Crystal & Case & Theory & Remark & Result \\
\hline
amorphous In-Ga-Zn oxide (In:Ga:Zn = 1:2:1) & In atom (bonded to 6 O; 3.85 Å from the defect) at an O vacancy holding two H (charge 0; as two H on metals; the missing O was bonded to 3 In; nearest metals In at 2.1 Å, In at 2.1 Å, In at 2.1 Å, Ga at 3.2 Å and Zn at 3.7 Å) & r2SCAN meta-GGA & such values missed their lab check, which had only other elements; a learned potential made the glass & quadrupole coupling constant C_Q of ¹¹⁵In -402 MHz; asymmetry η$_{Q}$ of the quadrupole coupling tensor 0.06 \\
InGaZnO$_{4}$ quenched into the amorphous state at 270 K ps⁻¹ & In atom (bonded to 5 O and 1 H; to 5 O without the defect; 1.91 Å from the defect) at an O vacancy holding one H (charge -1; as H on metal; the missing O was bonded to 2 In and 2 Zn; nearest metals Zn at 1.9 Å, In at 2.0 Å, In at 2.5 Å, Zn at 2.8 Å and In at 3.5 Å) & r2SCAN meta-GGA & such values missed their lab check, which had only other elements; a learned potential made the glass; metals trap two of the electrons, and in HSE06 such forms are almost never as stable as charge +1; includes a lasting rearrangement of the glass & quadrupole coupling constant C_Q of ¹¹⁵In 234 MHz; asymmetry η$_{Q}$ of the quadrupole coupling tensor 0.13 \\
In-Ga-Zn oxide (amorphous, 2:2:1 metal atomic ratio) & In atom (bonded to 5 O at 2.07 to 2.27 Å), defect-free, melt-quenched sample 6 & LAK on r²SCAN geometries & such values missed their lab check, which had only other elements; a learned potential made the glass & quadrupole coupling constant C_Q of ¹¹⁵In -163 MHz \\
In-Ga-Zn oxide (amorphous, 3:1:2 metal atomic ratio) & In atom (bonded to 6 O; 3.42 Å from the defect) at an O vacancy holding one H (charge +1; as H on metal; the missing O was bonded to 3 In and 1 Zn; nearest metals Zn at 1.8 Å, In at 2.1 Å, In at 2.5 Å, In at 2.6 Å and Zn at 3.6 Å) & r2SCAN meta-GGA & such values missed their lab check, which had only other elements; a learned potential made the glass & quadrupole coupling constant C_Q of ¹¹⁵In 123 MHz; asymmetry η$_{Q}$ of the quadrupole coupling tensor 0.51 \\
amorphous In-Zn-O with In:Zn = 2:1 & In atom (bonded to 5 O; to 6 O without the defect; 2.59 Å from the defect) at an O vacancy holding two H (charge +2; as one H on metal and a hydroxyl; the missing O was bonded to 4 In; nearest metals In at 2.1 Å, In at 2.2 Å, In at 2.7 Å, In at 3.1 Å and In at 3.5 Å) & LAK on r²SCAN geometries & such values missed their lab check, which had only other elements; a learned potential made the glass; the sign means little, as η is near 1 & quadrupole coupling constant C_Q of ¹¹⁵In -159 MHz \\
amorphous In-Zn-O with In:Zn = 5:1 & In atom (bonded to 6 O; 3.35 Å from the defect) at an O vacancy holding one H (charge +1; as H on metal; the missing O was bonded to 4 In; nearest metals In at 2.2 Å, In at 2.3 Å, In at 2.5 Å, In at 2.7 Å and Zn at 2.9 Å) & r2SCAN meta-GGA & such values missed their lab check, which had only other elements; a learned potential made the glass & quadrupole coupling constant C_Q of ¹¹⁵In 175 MHz; asymmetry η$_{Q}$ of the quadrupole coupling tensor 0.85 \\
amorphous In-Ga oxide (In:Ga = 2:1) & In atom (bonded to 6 O; 3.86 Å from the defect) at interstitial H (charge -1; as H on metal; nearest metals In at 1.9 Å, In at 1.9 Å, In at 2.8 Å, In at 3.0 Å and In at 3.3 Å) & LAK on r²SCAN geometries & such values missed their lab check, which had only other elements; a learned potential made the glass; usually not the lowest form at this charge; includes a lasting rearrangement of the glass & quadrupole coupling constant C_Q of ¹¹⁵In -179 MHz \\
amorphous In-Zn-O with In:Zn = 1:5 & In atom (bonded to 5 O at 2.06 to 2.54 Å), defect-free, melt-quenched sample 2 & HSE06 on r²SCAN geometries & such values missed their lab check, which had only other elements; a learned potential made the glass & quadrupole coupling constant C_Q of ¹¹⁵In 121 MHz \\
amorphous In-Ga-Zn oxide (In:Ga:Zn = 3:1:1) & In atom (bonded to 6 O at 2.12 to 2.45 Å), defect-free, quenched sample 2 & HSE06 on r²SCAN geometries & such values missed their lab check, which had only other elements; a learned potential made the glass; the sign means little, as η is near 1 & quadrupole coupling constant C_Q of ¹¹⁵In -188 MHz \\
amorphous In-Ga oxide (In:Ga = 3:1) & In atom (bonded to 6 O; 3.91 Å from the defect) at interstitial H (charge +1; as a hydroxyl; nearest metals In at 2.7 Å, In at 2.8 Å, In at 2.8 Å, Ga at 3.0 Å and In at 3.2 Å) & r2SCAN meta-GGA & such values missed their lab check, which had only other elements; a learned potential made the glass; includes a lasting rearrangement of the glass & quadrupole coupling constant C_Q of ¹¹⁵In -230 MHz; asymmetry η$_{Q}$ of the quadrupole coupling tensor 0.78 \\
In-Ga-Zn oxide (amorphous, 5:1:6 metal atomic ratio) & In atom (bonded to 5 O; to 6 O without the defect; 2.78 Å from the defect) at an O vacancy (charge +2; the missing O was bonded to 4 In; nearest metals In at 1.8 Å, In at 2.2 Å, In at 2.2 Å, In at 2.8 Å and In at 3.6 Å) & LAK on r²SCAN geometries & such values missed their lab check, which had only other elements; a learned potential made the glass; includes a lasting rearrangement of the glass & quadrupole coupling constant C_Q of ¹¹⁵In 241 MHz \\
In-Ga-Zn oxide (amorphous, 2:1:1 metal atomic ratio) & In atom (neighbours O at 2.05, 2.13, 2.19, 2.24 and 2.36 Å; H at 1.91 Å; nearest metal Ga at 3.06 Å; 1.91 Å from the defect) at an O vacancy holding two H (charge 0; as two H on metals; the missing O was bonded to 3 In and 1 Zn; nearest metals In at 2.0 Å, In at 2.2 Å, In at 2.3 Å, Zn at 3.1 Å and Ga at 3.6 Å) & LAK on r²SCAN geometries & such values missed their lab check, which had only other elements; a learned potential made the glass & quadrupole coupling constant C_Q of ¹¹⁵In 234 MHz; asymmetry η$_{Q}$ of the quadrupole coupling tensor 0.81 \\
amorphous In-Ga-Zn oxide (In:Ga:Zn = 1:1:4) & In atom (bonded to 4 O at 2.01 to 2.10 Å), defect-free, quenched sample 1 & LAK on r²SCAN geometries & such values missed their lab check, which had only other elements; a learned potential made the glass & quadrupole coupling constant C_Q of ¹¹⁵In -141 MHz \\
In-Ga-Zn oxide (amorphous, 3:2:1 metal atomic ratio) & In atom (bonded to 6 O and 1 H; to 6 O without the defect; 2.40 Å from the defect) at an O vacancy holding two H (charge 0; as two H on metals; the missing O was bonded to 2 In and 1 Zn; nearest metals In at 2.0 Å, Zn at 2.3 Å, In at 2.4 Å, Ga at 2.8 Å and Ga at 3.4 Å) & r2SCAN meta-GGA & such values missed their lab check, which had only other elements; a learned potential made the glass & quadrupole coupling constant C_Q of ¹¹⁵In 139 MHz; asymmetry η$_{Q}$ of the quadrupole coupling tensor 0.70 \\
In-Ga-Zn oxide (amorphous, 5:1:3 metal atomic ratio) & In atom (neighbours O at 2.04, 2.04, 2.08 and 2.08 Å; nearest metal Zn at 3.22 Å; 2.37 Å from the defect) at an O vacancy (charge +2; the missing O was bonded to 4 In; nearest metals In at 2.2 Å, In at 2.4 Å, In at 2.4 Å, In at 2.4 Å and Zn at 3.6 Å) & LAK on r²SCAN geometries & such values missed their lab check, which had only other elements; a learned potential made the glass & quadrupole coupling constant C_Q of ¹¹⁵In 230 MHz; asymmetry η$_{Q}$ of the quadrupole coupling tensor 0.57 \\
amorphous In-Ga-O with In:Ga = 1:2 & In atom (bonded to 6 O; 3.77 Å from the defect) at an O vacancy holding one H (charge +1; as H on metal; the missing O was bonded to 1 In and 3 Ga; nearest metals Ga at 2.1 Å, Ga at 2.1 Å, In at 2.2 Å, Ga at 2.4 Å and Ga at 3.2 Å) & LAK on r²SCAN geometries & such values missed their lab check, which had only other elements; a learned potential made the glass; the sign means little, as η is near 1 & quadrupole coupling constant C_Q of ¹¹⁵In -237 MHz \\
amorphous In-Ga-Zn oxide (In:Ga:Zn = 4:1:1) & In atom (bonded to 5 O at 2.04 to 2.29 Å), defect-free, quenched sample 4 & LAK on r²SCAN geometries & such values missed their lab check, which had only other elements; a learned potential made the glass; the sign means little, as η is near 1 & quadrupole coupling constant C_Q of ¹¹⁵In 144 MHz \\
amorphous In-Zn-O with In:Zn = 1:1 & In atom (bonded to 6 O; 3.43 Å from the defect) at interstitial H (charge -1; as H on metal; nearest metals Zn at 1.7 Å, In at 1.8 Å, Zn at 2.5 Å, In at 2.8 Å and Zn at 3.3 Å) & r2SCAN meta-GGA & such values missed their lab check, which had only other elements; a learned potential made the glass; usually not the lowest form at this charge & quadrupole coupling constant C_Q of ¹¹⁵In -108 MHz; asymmetry η$_{Q}$ of the quadrupole coupling tensor 0.69 \\
amorphous In-Ga-Zn oxide (In:Ga:Zn = 10:1:1) & In atom (bonded to 4 O at 2.04 to 2.17 Å), defect-free, quenched sample 2 & HSE06 on r²SCAN geometries & such values missed their lab check, which had only other elements; a learned potential made the glass & quadrupole coupling constant C_Q of ¹¹⁵In 274 MHz \\
In-Ga-Zn oxide (amorphous, 4:2:3 metal atomic ratio) & In atom (bonded to 5 O; 3.09 Å from the defect) at an O vacancy (charge +2; the missing O was bonded to 2 In and 1 Zn; nearest metals Zn at 2.0 Å, In at 2.4 Å, In at 2.6 Å, In at 3.1 Å and Zn at 3.1 Å) & r2SCAN meta-GGA & such values missed their lab check, which had only other elements; a learned potential made the glass & quadrupole coupling constant C_Q of ¹¹⁵In -214 MHz; asymmetry η$_{Q}$ of the quadrupole coupling tensor 0.86 \\